Calculated properties

We ran rev-vdW-DF2//r2SCAN+rVV10 on the reaction BuPO3H2 → C4H10O3P* + H* (by C-H scission; BuPO3H2 = butylphosphonic acid) on clean Ru(0001) surface (lateral cell area: 1.01 nm²) (remark: r2SCAN+rVV10 missed its lab check on barriers; crowded by its periodic images) and found that its activation barrier from the adsorbed state is 0.69 eV and its E_TS relative to the separated reactants is -0.77 eV. When the gas-phase dissociative electron attachment e⁻ + SiMe2(SiMe3) → SiMe(SiMe3)⁻ + CH3 is calculated with B2GP-PLYP-D3(BJ)//ωB97X-D3(BJ) (remark: not checked against measurements), the thermochemical onset at 0 K is 1.82 eV. We ran r2SCAN-D4/SMD//B3LYP-D4 on the hydrolysis of the Si–C bond of Si(OSiH₃)(OH)₂-CH₃ (a low-k organosilicate cluster model) in aqueous solution (model with 3 extra explicit waters, reacting associatively in pure water) (remark: this method missed its lab check; in ωB97M-V/SMD it lies below a neighboring minimum, so is no barrier from that side) and found that its free energy of activation from the separated reactants to the first transition state at 25 °C (Si–O bond formation with 2 hydrogen transfers) is 86.0 kJ mol⁻¹. We ran ωB97M-V//ωB97X-D3(BJ) on gaseous AlH2(SiMe3) (name: dihydrido(trimethylsilyl)aluminium) and found that its Si 3p character of the vertically ionized orbital is 33 %, its Al 3p character of the vertically ionized orbital is 24 %, its H 1s character of the vertically ionized orbital is 21 %, its C 2p character of the vertically ionized orbital is 12 %, its fraction of the vertically ionized orbital outside the occupied free-atom shells is 5 % and its RMS radius of the vertically ionized orbital is 2.1 Å. When the recoil ejection of SiCl3 from the surface of initially bare Si(100), with buckled dimers (p(2×2)), then modified (added Cl: 10.2 per nm²) (kick along the outward normal to the group SiCl3 as a whole, which has 1 Si-Si bond to the surface and whose Si lies 1.03 Å below the highest atom, 1.18 nm² cell at 0 K, one trajectory after a recoil of 3.347 eV) is calculated with r2SCAN molecular dynamics, the magnetic moment summed over the atomic spheres of the SiCl₃ at 23.68 fs is 0.00 μB, the magnetic moment summed over the atomic spheres of the SiCl₃ at 55.48 fs is 0.00 μB, the magnetic moment summed over the atomic spheres of the SiCl₃ at 91.25 fs is 0.00 μB and the magnetic moment summed over the atomic spheres of the SiCl₃ at 158.82 fs is 0.47 μB. We ran r²SCAN on a Zn atom (neighbours O at 1.93, 1.93 and 1.94 Å; nearest metal Zn at 2.88 Å; 1.83 Å from the defect) at an O vacancy (charge +1; the missing O was bonded to 4 Zn; nearest metals Zn at 1.8 Å, Zn at 2.1 Å, Zn at 2.3 Å, Zn at 2.5 Å and Zn at 3.4 Å) in a-Ga-Zn-O (cation ratio Ga:Zn = 1:5) (remark: a learned potential made the glass; this form is never the stable one in HSE06) and found that its s-projected atomic spin population (PAW sphere) is 0.019 electrons, its atomic p spin population (PAW sphere) is 0.025 electrons and its atomic d spin population ρ_d within the PAW radius is 0.015 electrons. When the gas-phase ion-pair dissociation e⁻ + ZrF₂Cl₂ → ZrFCl₂⁺ + F⁻ + e⁻ is calculated with PBE0-D3(BJ)//ωB97X-D3(BJ) (remark: not checked against measurements), the thermochemical onset at 0 K is 11.08 eV. We ran r²SCAN on a free-standing wire, 0.44 nm across and running along [110], of Rh in Fm3̄m (longitudinal transport at 300 K, 3 atoms per period) (remark: not checked against measurements; the relaxation wasn't fully converged; magnetic here, unlike the bulk, perhaps spuriously) and found that its ballistic conductance at -0.2 eV relative to the Fermi level is 4.94 G₀, its ballistic conductance at -0.1 eV relative to the Fermi level is 4.51 G₀, its ballistic conductance at +0.1 eV relative to the Fermi level is 3.50 G₀ and its ballistic conductance at +0.2 eV relative to the Fermi level is 3.22 G₀. We ran r2SCAN-D4//ωB97X-D3(BJ) on gaseous TaI3 (name: tantalum triiodide) (remark: the singlet is spin-contaminated, so the true gap may differ much; a ground state's spin is unsure) and found that its relative electronic energy of the singlet (triplet = 0) is 0.12 eV. When gaseous 1-C4H8 (name: 1-butene) is calculated with ωB97M-V//ωB97X-D3(BJ), the C 2p character of the vertically ionized orbital is 90 %, the H 1s character of the vertically ionized orbital is 8 % and the RMS radius of the vertically ionized orbital is 1.5 Å. We ran LAK ΔSCF on r2SCAN geometries on a Ga atom (neighbours O at 1.82, 1.84, 1.84 and 1.88 Å; nearest metal In at 2.93 Å) in amorphous InGaZnO₄ with a low mass density of 5.53 g cm⁻³ (pristine, quenched model 1) (remark: not checked against measurements; a learned potential made the glass) and found that its Ga 2p XPS binding energy shift vs. the mean over Ga atoms in the defect-free film is 0.00 eV. When a free-standing (111) film of 3 cation layers cut from cubic (Fm-3m) ZrO2 (bare, held to its symmetry) is calculated with r2SCAN+rVV10 (remark: not checked against measurements; keeps its phase only while its symmetry is held), the surface stress along the 7.18 Å cell edge (tensile positive) is 5.65 N/m, the surface stress τ transverse to the 7.18 Å unit-cell edge (τ > 0 tensile) is 5.64 N/m and the magnitude of the surface stress f_xy (x along the 7.18 Å cell edge) is 0.01 N/m. We ran HSE06 + transition-state theory with r2SCAN prefactors on an O vacancy in amorphous In-Ga-Zn oxide (In:Ga:Zn = 4:1:1) (remark: a learned potential made the glass; not checked against measurements) and found that its SD over samples of the activation energy for defect diffusion (charge +2, 100–400 °C) is 0.27 eV. We ran HISS on a carbon substitutional on silicon in low quartz (SiO₂) (total magnetic moment 1 μB for q = -1 and 0 μB for q = -2) (remark: it has rearranged away from the named sites; one charge is never the lowest (negative U); the same atoms are lower as another defect; this method missed its lab check) and found that its (−2/−1) thermodynamic transition level above the valence band edge is 8.22 eV and its (−2/−1) thermodynamic transition level below the conduction band edge is 0.75 eV. We ran r²SCAN on Sn-doped polar orthorhombic (Pca2_1) ZrO₂ with Sn on 6.25% of the cation sites and uncompensated vacancies on 1.56% of the O sites (unstressed, one Zr₃₀Sn₂O₆₃ SQS, uniform polarization inversion, SA-type oxygen displacement across the cation planes, Pbcm structure on the path) (remark: not checked against measurements) and found that its transition-state energy for polarization switching, relative to the initial polar state is 134.6 meV per formula unit, its energy of the switched state relative to the initial state, with the dopant sites unchanged is 0.2 meV per formula unit and its P_s along c (ΔP/2) is 69.1 μC/cm2. When the gas-phase EI fragmentation pathway IrO(OH)₂ + e⁻ → Ir(OH)₂ + O⁺ + 2e⁻ is calculated with CCSD(T)//ωB97X-D3(BJ) (remark: not checked against measurements; includes a large, rough spin-orbit shift; a ground state's spin is unsure), the thermochemical onset at 0 K is 18.30 eV. When the reaction CCCC* → 2 C2* on Al-terminated θ-CuAl2(001) is calculated with rev-vdW-DF2 (remark: this method missed its lab check; the surface itself rearranges), the activation energy (E_a) relative to the adsorbed reactant state is 1.16 eV. We ran ωB97M-V//r2SCAN+rVV10 on the reaction CH3S* + H* → MeSH at a full inhibitor layer of methanethiol (bound by MeSH + OH* → CH3S* + H2O; 3.3 per nm²) on OH-terminated amorphous HfO₂ (6.7 OH nm⁻²) (lateral cell area: 1.19 nm²) (remark: r2SCAN+rVV10 missed its lab check on layers' densities and losses; an unconfirmed saddle; one patch of a glass that a learned potential made) and found that its reaction barrier is 0.92 eV. We ran r2SCAN on r2SCAN+rVV10 geometries on the reaction Si-CH3 + HF → Si-F + CH4 of one molecule with one Si-CH3 bond in methyl-terminated OSG (SiCOH) with Me/Si ≈ 0.67 (Si₂₇C₁₈O₄₅H₅₄ cell) (one bond chosen as representative, 1.83 Å long, coordination 3 O + 1 C at the attacked Si and 3 H + 1 Si at the leaving C, angles to the bond at that C 108°, 111°, 113°) (remark: barely checked against measurements; the glass is a bond-switching model; probably about 0.2 eV too low, to judge by coupled cluster on molecules) and found that its relative TS energy ΔE_TS (w.r.t. the gas-phase reactant and guest-free glass) is 1.54 eV and its activation energy relative to the molecule's lowest-energy state next to the bond is 1.84 eV. We ran r²SCAN on Cu self-diffusion along the Σ11 (113)[1-10] symmetric tilt grain boundary in fcc Cu (remark: this method missed its lab check) and found that its Cu vacancy formation energy is 1.00 eV and its Cu self-interstitial formation energy is 2.01 eV. When a Hf atom (bonded to 6 O at 2.04 to 2.42 Å; 2.7 Å into the orthorhombic Hf0.5Zr0.5O2 from the electrode's outer plane that the polarization points away from) in a stack of TiN(111)/o-Hf₀.₅Zr₀.₅O₂/TiN(111) capacitor is calculated with PBEsol ΔSCF on r2SCAN geometries (remark: atoms' shifts narrowly missed their lab check; one small model of the interface; the stack's own moments are left out; a final state screened by an electron from the metal, up to 1 eV under the poorly screened one; the oxide's binding energies are probably too high), the Hf 4f binding energy relative to gas-phase HfF₄ (solid referenced to the Fermi level, gas to the vacuum level) is -8.61 eV. We ran optB88-vdW//r2SCAN+rVV10 on the reaction O-[C4H12NSi]* + HfCl4 → O-HfCl3* + [C4H12NSi]Cl at a full inhibitor layer of bis(dimethylamino)dimethylsilane (bound by SiMe2(NMe2)2 + H* → SiC4H12N* + C2H7N; 2.0 per nm²) on OH- and NH-terminated β-Si₃N₄(0001) (6.0 OH/nm², 6.0 NH/nm²) (lateral cell area: 1.50 nm²) (remark: not checked against measurements; the slab has a lower form) and found that its E_TS relative to the separated reactants is 1.51 eV, its activation barrier from the adsorbed state is 2.38 eV, its reaction energy from the separated reactants to the adsorbed products is 0.02 eV and its ΔE_rxn (separated reactants → separated products) is 0.36 eV. When a pair of neutral Rb and Nb atoms in vacuum (most stable electronic state found) is calculated with scalar-relativistic r2SCAN, the excitation energy from the lowest to the next electron configuration found at 2 Å is 0.16 eV, the excitation energy from the lowest to the next electron configuration found at 2.2 Å is 0.31 eV, the excitation energy from the lowest to the next electron configuration found at 2.4 Å is 0.60 eV, the excitation energy from the lowest to the next electron configuration found at 2.6 Å is 0.53 eV and the excitation energy from the lowest to the next electron configuration found at 2.8 Å is 0.39 eV. When Ti at the Σ5 (310)[001] symmetric tilt grain boundary in bcc Mo (substitutional (Mo replaced), solute loading 6.37 atoms per nm²) is calculated with r2SCAN + Landauer transport (remark: this method missed its lab check on pure metals' clean boundaries; the solute hardly binds there; the solute's site lies off the boundary plane; may not be converged), the increase in resistance-area product over the clean boundary is 0.269 fΩ m², the RA product is 0.937 fΩ m², the mean electron reflection probability is 53.5 % and the Landauer–Büttiker conductance per unit area is 0.5709 ×10¹⁵ S/m². We ran binary-encounter-Bethe (BEB) theory on Hartree-Fock orbitals with an ωB97M-V threshold on gaseous NiH (name: nickel monohydride) (remark: not checked against measurements; Hartree-Fock's electronic state may differ from DFT's) and found that its maximum total ionisation cross section by electron impact is 3.80 Å² and its E(σ_max) for electron-impact ionization is 65 eV. We ran ωB97M-V/C-PCM//B3LYP-D4 on the aqueous cleavage of the Si-N bond of Si(NH2)3-NHSi(OH)3 (a cluster model of silicon nitride) by water (3 further explicit waters, in pure water, associative path) (remark: this method missed its lab check; in ωB97M-V/SMD it lies below a neighboring minimum, so is no barrier from that side) and found that its free energy of the third activated complex (H transfer) relative to the sum of the individual reactant free energies at 25 °C is 23.9 kJ mol⁻¹ and its G_rel of the 4th TS (H transfer, 25 °C, zero at separated reactants) is 37.4 kJ mol⁻¹. We ran rev-vdW-DF2//r2SCAN+rVV10 on the reaction O-H* + RuCpEt(CO)2 → O-Ru(C5H5)(CO)2* + C2H6 (RuCpEt(CO)2 = dicarbonyl(cyclopentadienyl)(ethyl)ruthenium) on OH-terminated amorphous Al₂O₃ (7.2 OH nm⁻²) (lateral cell area: 1.11 nm²) (remark: r2SCAN+rVV10 missed its lab check on barriers; includes a surface proton's move; one patch of a glass that a learned potential made; the saddle may be that of another motion; the slab has a lower form) and found that its activation barrier from the adsorbed state is 1.70 eV. When an intermediate species in the vapor-phase ligand exchange of TaCl₅ with BH₃ producing TaHCl₄ and BH₂Cl (on the singlet surface, new bonds made with the old ones still present) is calculated with ωB97X-D3(BJ), the entropy change from the isolated reactants at 298 K and 1 bar is -142.9 J/(mol K), the Ta–B distance for the extra bond between the two reactants is 2.71 Å, the MBO(Ta–B) for the additional bond between reactants 1 and 2 is 0.21 and the q_Hirshfeld (first reactant fragment) is 0.18 e. When CH2OH adsorbed on Ni(111) is calculated with rev-vdW-DF2 (remark: this method missed its lab check), the formation energy E_f with respect to gaseous CH₄, H₂O and H₂ is 1.19 eV. When one Mg atom on free-standing pristine monolayer InSe is calculated with HSE06+rVV10 on r2SCAN+rVV10 geometries (remark: not checked against measurements; may not be converged), the energy barrier for passing through the monolayer from its lowest-energy site is 1.55 eV. When As1 La1 Rh1 in I4₁md (DFT-r2SCAN optimised crystal structure) is calculated with HSE06, the a-axis ρ₀λ figure of merit in the constant-mean-free-path approximation is 18.6 ×10⁻¹⁶ Ω m², the ρ₀λ product along c (constant mean free path approximation) is 34.1 ×10⁻¹⁶ Ω m² and the ρλ product (constant mean free path, from the direction-averaged conductivity) is 22.0 ×10⁻¹⁶ Ω m². We ran RPBE//rev-vdW-DF2 on Mo(NH)(PF₃)₃/β-Mo₂N(001) (mixed Mo/N termination) (remark: the same calculation in rev-vdW-DF2 missed its lab check; some starts fell apart, so it may be short-lived) and found that its formation energy referenced to solid Mo and gas-phase HF, PH₃, NH₃ and H₂ is -4.47 eV.